First-principles data

Formula; System; Method; Remark; log10 D (cm²/s) at 100 °C, EF at the CBM, with trapping in charge state 0; log10 D (cm²/s) at 200 °C, EF at the CBM, with trapping in charge state 0; log10 D (cm²/s) at 300 °C, EF at the CBM, with trapping in charge state 0; log10 D (cm²/s) at 400 °C, EF at the CBM, with trapping in charge state 0
oxygen vacancy (V_O) in low-density amorphous InGaZnO4 (ρ = 4.75 g/cm³); structure 4, 168 atoms per cell; HSE06 (relaxed in HSE06) + transition-state theory with r²SCAN prefactors; "a learned potential made the glass; not checked against measurements; corrected for the glass's own relaxation"; -25.9; -20.6; -17.3; -14.9